Calculated properties

[r²SCAN] HfZrO4 (Pc), Y on Hf's site next to a vacancy of O, polar orthorhombic phase, Hf and Zr in alternate (001) planes, charge +1, on the O site with 2 Hf at 2.04 to 2.13 Å and 1 Zr at 2.17 Å, atom: Y with 7 O at 2.18 to 2.89 Å, part of the defect: Bader charge of Y (ground state) = 2.21 e
[r²SCAN+rVV10] one Y atom on defect-free freestanding single-layer 1T-PtSe2, at the site where it adsorbs: Bader charge of Y = 1.83 e, Hirshfeld moment of Y = 0.02 μB, net spin moment = 1 μB, shortest Y-Se distance = 2.64 Å, shortest Y-Pt distance = 2.80 Å